Task: estimate the ωB97M-V//ωB97X-D3(BJ) result for the gas-phase dissociative ionization e⁻ + SbH2(OSiMe3) → SbH(OSiMe3)⁺ + H + 2 e⁻ (remark: not checked against measurements).
Answer: reaction threshold energy from thermochemistry at 0 K 10.23 eV

Task: estimate the r2SCAN on r2SCAN+rVV10 geometries result for a B atom (in B2H5; bonded to 4 H and B) of the adsorbed product of the step B2H6 → H* + B2H5* (B2H6 dissociates at its B-H bond) on pristine TiN(100) (coverage 0.86 per nm²) (remark: the product may have lower forms).
Answer: ground-state QTAIM charge of B 1.78 e, atoms-in-molecules (AIM) charge on B with the core vacancy present and its charge counted -0.26 e and Bader electrons gained by the adsorbate upon core-hole creation (overestimates the charge transfer) 0.83

Task: estimate the RPBE//rev-vdW-DF2 result for SiHCl3* → SiHCl2* + Cl* over Si-terminated Mo3Si(110) in the presence of 3.0 CO per nm² (1.35 nm² cell) (remark: DFT didn't follow the whole path; the clean surface's value is doubtful).
Answer: E_TS(covered) − E_TS(clean), both relative to the gas phase 0.21 eV

Q: What does LAK on r2SCAN geometries give for an O atom (bonded to 2 In and 2 Ga; 2.42 Å from the defect) at an O vacancy (charge +2; the missing O was bonded to 2 Ga and 2 Zn; nearest metals Ga at 2.1 Å, Zn at 2.2 Å, Zn at 2.5 Å, Ga at 2.6 Å and Ga at 3.4 Å) in amorphous multicomponent oxide with In, Ga and Zn cations in a mole ratio of 1:2:1 (remark: such values missed their lab check; a learned potential made the glass)?
A: The C_Q (e²qQ/h) of ¹⁷O is -3.33 MHz.

Task: estimate the r2SCAN with HSE06 band edges result for Ti on the Al site in ordered AlSb0.125As0.875 (space group F-43m) (an ordered alloy, on the 16e site with 4 As neighbours at a mean 2.48 Å, with the pure elements as reservoirs) (remark: not checked against measurements).
Answer: defect formation energy with E_F halfway between the VBM and CBM 0.71 eV and preferred defect charge q with the electron chemical potential at mid-gap 0.00 e

Task: estimate the RPBE on r2SCAN geometries result for an V atom dissolved interstitially in amorphous W64B20N16 (relaxed from the largest voids, mean over sites) (remark: the same calculation in r2SCAN missed its lab check; a learned potential made the glass; some hops don't start from their lowest state; single hops understate the barrier to diffusion).
Answer: migration barrier of the lowest-energy single hop, relative to its starting site 1.76 eV and E_sol(TS) of the lowest-barrier hop, ref. bulk V 1.40 eV

Task: estimate the DFT (r2SCAN) result for InAlP2 in the P-4m2 structure with 3.12% substitution of In by Cd (3.4×10²⁰ cm⁻³) (ordered alloy, periodic array of neutral dopants, at the undoped r2SCAN lattice, no spin-orbit coupling) (remark: not checked against measurements).
Answer: E_C at 0.21 of ΓZ minus E_CBM (undoped host) 0.133 eV, Δ energy of the conduction valley 0.21 of the way from Γ to Z above the CBM, doped vs. undoped 0.000 eV, R electron valley energy relative to the conduction band bottom in the undoped host 0.264 eV and shift on doping of the R conduction valley relative to the conduction band minimum 0.000 eV

Task: estimate the transition-state theory on rev-vdW-DF2//r2SCAN+rVV10 result for the ligand transfer F* + NbCl5 → Cl* + NbFCl4, which hands Cl to a top La atom (originally bonded to 9 F) on LaF3(0001) (1.33 nm² cell) (remark: r2SCAN+rVV10 missed its lab check on barriers; a higher saddle may lie on the way; a lower path may exist; the products lie above the transition state).
Answer: base-10 logarithm of the forward rate per unoccupied site in s⁻¹, from the gas at 1 Torr, 350 °C 2.4, log10 of the unimolecular rate constant in s⁻¹ at 150 °C, adsorbed state to transition state 0.5, log10 of the unimolecular rate constant in s⁻¹ at 250 °C, adsorbed state to transition state 2.6 and log10 of the unimolecular rate constant in s⁻¹ at 350 °C, adsorbed state to transition state 4.1

Task: estimate the PBEsol ΔSCF on HSE06 geometries result for a Si atom (bonded to 1 H at 1.48 Å and 3 Si at 2.32 to 2.33 Å; bonded to the added H; 2.1 Å into the Si from the interface) at a Si vacancy with added 2 H (charge -1; spin moment 1 μB; 3.4 Å into the Si from the interface) in a stack of SiO2/Si(001) (model 3) (remark: atoms' shifts narrowly missed their lab check; one small model of the interface; the frozen core made Si's shifts 12% too large in test molecules).
Answer: initial-state term of the Si 2p XPS chemical shift, measured from the mean peak position within the Si layer of the defect-free model -0.79 eV and screening contribution to the Si 2p binding-energy shift with respect to the average inside the silicon without the defect 0.29 eV

Q: What does r2SCAN on HSE06 geometries give for Mn on Ga's site next to interstitial N in wurtzite GaN (space group P63mc) (charge +1, spin 2, about Cs symmetry, nucleus: Ga with 4 N at 1.94 to 1.97 Å, 3.16 Å from the atom with the most spin, mean of 2 alike) (remark: a state with opposed spins is lower; not HSE06's ground state)?
A: The N↑ − N↓ in the atom's Voronoi cell is 0.007 electrons.

Task: estimate the result of a mean-field microkinetic model on rev-vdW-DF2 (worse than guessing on published processes) for RhAl deposition on RhAl(110) (Al/Rh termination) by thermal ALD with successive [RhCl(CO)2]2, Al(CH3)3 and H2 exposures (doses: 10 Pa for 2 s then 100 Pa for 10 s then 100 Pa for 10 s, with 5 s purges) (remark: this model missed its lab check; growth from the precursor alone may be false; the model has no sink for the precursor's carbon, so any that stays limits growth; self-limited growth, off the film's composition, with solid Al2O3 favoured).
Answer: net Al GPC at 100 °C 0.062 atoms/nm² and net Rh GPC at 100 °C 2.3 atoms/nm²

Q: What does PBEsol on HSE06 geometries give for the complex formed by a Cu interstitial defect and Zn on the Al site in α-aluminum oxide (space group R-3c) (charge +1, spin 1/2, about C1 symmetry, nucleus: O with 3 Al at 1.85 to 2.03 Å, 1 Cu at 1.96 Å and 1 Zn at 2.13 Å, 1.96 Å from the atom with the most spin) (remark: the sign means little, as η is near 1)?
A: The ¹⁷O quadrupole coupling constant is -2.29 MHz.

Q: What does r2SCAN ΔSCF on r2SCAN+rVV10 geometries give for a Si atom (in Cl2Si; bonded to 2 Cl, and to 2 Pt of the surface) of reacted SiH2Cl2 (split into Cl2Si (on Pt) and 2 × H (on Pt)) on bare Pt(111) (coverage 0.94 per nm²) (remark: its lab check passed, but had no case like this; other products may be lower)?
A: The BE(Si 2p3/2) relative to the Fermi edge with single-line experimental calibration is 100.80 eV.

Task: estimate the harmonic transition-state theory on optB88-vdW//rev-vdW-DF2 result for the reaction AlH2(N(CH3)2)* → AlH2* + N(CH3)2* on Al/Cu-terminated θ-CuAl2(101) (remark: the same calculation in rev-vdW-DF2 missed its lab check on barriers).
Answer: log10 of the forward rate coefficient in s⁻¹ at 200 °C 6.2, log10 of the forward rate coefficient in s⁻¹ at 300 °C 7.5, log10 of the forward rate coefficient in s⁻¹ at 400 °C 8.4, log10 of the reverse rate coefficient in s⁻¹ per surface site at 300 °C, for unit coverages of the reacting species 10.3 and log10 of the fraction of gas-phase collisions with the surface that lead to reaction at 300 °C 0.0

Q: What does PBEsol ΔSCF on r2SCAN+rVV10 geometries give for a surface O atom (bonded to H and 2 Zr, and to Hf of the adsorbate; 0.2 Å above the adsorbate-free surface's top heavy atom) beside the adsorbed product of the step O-HfCl3* + H2O → O-HfCl2(OH)* + HCl (earlier: HfCl4 binds at O-H and loses Cl as HCl) on (001)-oriented monoclinic ZrO2 after surface hydroxylation (7.5 × 10¹⁴ OH/cm² in bridging sites) (coverage 0.93 per nm²) (remark: its lab check passed, but had no case like this; the product may have lower forms)?
A: The O 1s core ionization energy (relative to the vacuum level of the surface with no adsorbate, calibrated using one experimental peak) is 537.06 eV and the O 1s relative binding energy (substrate line set to zero) is 1.93 eV.

Task: estimate the DD-PBE0 on HSE06 geometries result for the complex formed by N on the O site and Al on the Si site in zircon-type hafnium orthosilicate (charge +1, spin 1/2, about C1 symmetry, nucleus: Al with 3 O at 1.69 to 1.71 Å and 1 N at 1.94 Å, part of the defect, 1.94 Å from the atom with the most spin) (remark: this charge is never the stable one; the isotropic part lacks core polarization).
Answer: a_iso(²⁷Al) -20.2 MHz and axial part b of the aluminum-27 hyperfine interaction (A∥ = A_iso + 2b) 0.56 MHz